DFT results

MoCl5 on Mo(110) with 3.6 preadsorbed C2H5 per nm², 1.12 nm² cell by RPBE//rev-vdW-DF2 (remark: the same calculation in rev-vdW-DF2 missed its lab check on clean surfaces; the layer rearranges into a higher form than its reference, and a lower one may exist; it may split as it lands; an adsorbed state may be short-lived) => adsorption energy penalty vs. the clean surface (positive = weaker binding) 1.03 eV
atomic O on O-precovered Ru(0001) (7.5 O/nm²), 1.59 nm² cell by optB88-vdW//rev-vdW-DF2 (remark: the same calculation in rev-vdW-DF2 missed its lab check on clean surfaces; the clean surface's cell may differ in width) => adsorption energy penalty vs. the clean surface (positive = weaker binding) 0.74 eV